| Compound | Space group | Method | Result |
|---|---|---|---|
| Ga3AsP2 | Imm2 | r2SCAN meta-GGA | magnetic moment per atom 0.00 μ_B/atom |
| BaBe2SiP | I4mm | GGA-PBEsol | ρ 3.98 g/cm^3; N(E_F) 0.19 per eV per atom |